Simulation summary

SCAN+rVV10 gives ruthenium oxide (Ru2O3) in R-3c, #167 an electronic DOS in a window of about ±0.2 eV centered on the Fermi energy of 0.405 states/eV per atom.